Computed values

formula  symmetry  system  theory  remark  result
Ca3Ir4Ge4  I-43m, #217  neutral Ca monovacancy, 33-atom host supercell  optB88-vdW  -  electronic density of states near the Fermi level (within about 0.4 eV) 0.444 states/eV per atom
Ag4Cu  I4/mmm, #139  neutral Ag monovacancy (next to 8 Ag and 4 Cu), 25-atom host supercell  BEEF-vdW  -  electronic density of states near the Fermi level (within about 0.4 eV) 0.281 states/eV per atom
pyrite-type platinum pernitride  -  (001) facet, thickness t = 4.8 Å  PET-MAD-S 1.6 (machine-learned potential)  doubtful: the cell's symmetry or starting geometry may have kept it from a lower structure  surface formation energy -0.04 J m⁻²
Cu4P3Se4  P-1, #2  -  DD-r2SCANH  -  calculated largest gap near E_F 1.690 eV; calculated energy separation between the highest filled and lowest empty states 1.690 eV
ordered In0.4Al0.6P0.8Sb0.2  Cm, #8  (010) facet, thickness t = 8.2 Å  PET-OMat-S (machine-learned potential)  -  surface formation energy 0.62 J m⁻²
LaOH  R-3m  (11-20) surface, 8.0 Å film  DFT (r2SCAN)  -  surface formation energy 0.89 J m⁻²
PNF2  Cmc2_1, #36  -  HSE06+D3  -  calculated largest gap near E_F 7.489 eV; calculated energy separation between the highest filled and lowest empty states 7.489 eV
Ca2MnTaO6  P2_1/m, #11  -  hybrid DFT (HSE06)  -  calculated energy separation between the highest filled and lowest empty states 1.774 eV; highest spin moment of any atom 3.772 Bohr magnetons
4H-gallium selenide  -  Al on the Se site (site 3 of 4), on 1 of 24 sublattice sites  DFT (LDA)  doubtful: the moment doesn't fit the electron count, so bands are partly filled on this k-mesh  calculated energy separation between the highest filled and lowest empty states 0.000 eV
Th2S2SeH2  -  Te on the Se site in a sheet, on 1 of 4 sublattice sites  DFT (PBEsol)  -  EA 4.47 eV
GaAl5  P-3m1  (10-10) surface, 7.4 Å film  DFT (PBEsol)  -  surface formation energy 0.98 J m⁻²
SnMoSe3Te  P3m1, #156  Bi on the Te site, on 1 of 4 sublattice sites  BEEF-vdW  -  electronic density of states near the Fermi level (within about 0.4 eV) 0.329 states/eV per atom
SnBiSbTe4  -  neutral Te antisite on the Sb site in a sheet, 28-atom host supercell  DFT (LDA)  doubtful: the moment doesn't fit the electron count, so bands are partly filled on this k-mesh  total magnetic moment per cell 0.540 Bohr magnetons; highest spin moment of any atom 0.174 Bohr magnetons
Pd  Fm-3m  -  vdW-DF-C09  -  electronic density of states near the Fermi level (within about 0.2 eV) 2.283 states/eV per atom; mean carrier speed at the Fermi energy 2.807 10⁵ m/s
Mg6YAg4  P-6m2, #187  neutral Mg monovacancy (13-fold site), 33-atom host supercell  hybrid DFT (HSE06)  -  electronic density of states near the Fermi level (within about 0.4 eV) 0.370 states/eV per atom
Ba2LaRh  P4/nmm  -  DFT (PBEsol)  -  average volume per atom 39.7 Å³ per atom
Ca2LaAg2Ge2  R-3m, #166  (11-20) facet, thickness t = 4.6 Å  DFT (PBEsol)  -  vacuum work function 3.11 eV
ZrPbO4  I41md  -  DFT (LDA)  -  calculated band gap E_g 0.90 eV
YPd2Ga  -  (100)-cut slab, ≈7-Å-thick layer  DFT (PBEsol)  -  electronic density of states near the Fermi level (within about 0.2 eV) 0.627 states/eV per atom
4H-silver  P6_3/mmc, #194  substitutional W atom (site 1 of 2), on 1 of 36 sublattice sites  DFT (r2SCAN)  doubtful: the k-mesh, or the interpolation on it, may be too coarse  cell parameter a 2.897 Å; c-axis length 9.491 Å
TaIrSi  Pnma, #62  neutral Ta monovacancy, 24-atom host supercell  hybrid DFT (HSE06)  -  electronic density of states near the Fermi level (within about 0.4 eV) 0.321 states/eV per atom
Y2RhSn  P2_1/m, #11  (100) facet, thickness t = 11.6 Å  TASK  -  vacuum work function 3.44 eV
Sr2ZrAlO6  I4/mmm  -  DFT (r2SCAN)  -  cell parameter a 5.608 Å; c-axis length 7.932 Å
BaCu2In  R-3m, #166  (11-20) facet, thickness t = 6.7 Å  HISS+SOC  -  vacuum work function 3.15 eV